Calculated properties

When Hf substituting for Y in YNi2Zn3 [P6/mmm] (1 in 6) is calculated with DFT-LDA (remark: doubtful: it includes the strain energy of another functional's geometry), the substitution energy is 0.62 eV.
When a cobalt atom occupying a silver lattice site in AgNCO [R-3, rhombohedral] (1 out of 6) is calculated with DFT (PBEsol), the net spin moment of the cell is 2 μB and the largest spin moment on one atom is 1.680 μB.